According to HISS, Co on Ti's site in tetragonal SrTiO3 (I4/mcm) (net spin 4 μB at charge -1 and 3 μB at charge -2) (remark: depends on the cell's size; may include a distortion of the host itself; such values missed their lab check) has a vertical emission energy for recombination of a conduction band electron with the defect in charge state -1 of 1.01 eV, an E_abs for electron photoemission to the conduction band from q = -2 (vertical) of 3.13 eV, a vertical emission energy for radiative hole capture at charge state -2 of 0.92 eV and a vertical valence-band-to-defect transition energy, initial charge -1 of 3.05 eV.

At the HISS level, the hydrogen interstitial adjacent to a vanadium dopant on a silicon site in 4H-SiC (on the quasi-cubic site of Si, net spin 1 μB at charge -1 and 2 μB at charge -2) (remark: such values missed their lab check) shows a vertical emission energy for recombination of a conduction band electron with the defect in charge state -1 of 0.71 eV, an E_abs for electron photoemission to the conduction band from q = -2 (vertical) of 1.51 eV, a vertical emission energy for radiative hole capture at charge state -2 of 2.17 eV and a vertical valence-band-to-defect transition energy, initial charge -1 of 2.97 eV.

According to DFT-HSE06, N on O's site next to a vacancy of O in monoclinic HfO2 (P21/c) (on the O site with 4 Hf neighbours at a mean 2.20 Å and the O site with 3 Hf neighbours at a mean 2.08 Å, net spin 1 μB at charge 0 and 0 μB at charge -1, in a metastable form at charge -1) (remark: such energies were too low in their lab check) has a vertical emission energy for recombination of a conduction band electron with the defect in charge state 0 of 0.24 eV and an E_abs for electron photoemission to the conduction band from q = -1 (vertical) of 2.24 eV.

According to DFT-r2SCAN, a silicon antisite on the nitrogen site adjacent to a magnesium dopant on a silicon site in β-Si3N4 (No. 176) (on the N site with 3 Si neighbours at a mean 1.74 Å, net spin 0 μB at charge -1 and 1 μB at charge -2, in a metastable form at charge -1) (remark: such energies were too low in their lab check) has a vertical emission energy for recombination of a conduction band electron with the defect in charge state -1 of 0.35 eV, an E_abs for electron photoemission to the conduction band from q = -2 (vertical) of 2.83 eV, a vertical emission energy for radiative hole capture at charge state -2 of 2.16 eV and a vertical valence-band-to-defect transition energy, initial charge -1 of 4.64 eV.

According to DFT-HSE06, Bi on Y's site in cubic Y2O3 (Ia-3) (on the Y site with 6 O neighbours at a mean 2.28 Å, net spin 1 μB at charge -1 and 0 μB at charge -2, in a metastable form at charge -2) (remark: one charge is never the lowest (negative U); the host also self-traps holes; such energies were too low in their lab check) has a vertical emission energy for radiative hole capture at charge state -2 of 3.34 eV.

According to DD-r²SCAN, a nickel dopant on a silicon site in Si2N2O (No. 36) (net spin 4 μB at charge 0 and 3 μB at charge -1) (remark: the spin is unsure; such values missed their lab check) has a vertical emission energy for recombination of a conduction band electron with the defect in charge state 0 of 5.13 eV, an E_abs for electron photoemission to the conduction band from q = -1 (vertical) of 7.04 eV, a vertical emission energy for radiative hole capture at charge state -1 of 1.01 eV and a vertical valence-band-to-defect transition energy, initial charge 0 of 2.92 eV.

According to DFT-r2SCAN, a chromium dopant on a zinc site in zinc blende ZnS (net spin 4 μB at charge 0 and 5 μB at charge -1) (remark: such energies were too low in their lab check) has a vertical emission energy for recombination of a conduction band electron with the defect in charge state 0 of 0.33 eV, an E_abs for electron photoemission to the conduction band from q = -1 (vertical) of 0.85 eV, a vertical emission energy for radiative hole capture at charge state -1 of 1.86 eV and a vertical valence-band-to-defect transition energy, initial charge 0 of 2.38 eV.

At the DFT-r2SCAN level, the arsenic vacancy adjacent to a gallium antisite on the arsenic site in zinc blende GaAs (net spin 0 μB at charge +1 and 1 μB at charge 0, in a metastable form at charge 0) (remark: such energies were too low in their lab check) shows a vertical emission energy for recombination of a conduction band electron with the defect in charge state +1 of 0.08 eV, an E_abs for electron photoemission to the conduction band from q = 0 (vertical) of 0.95 eV and a vertical valence-band-to-defect transition energy, initial charge +1 of 0.88 eV.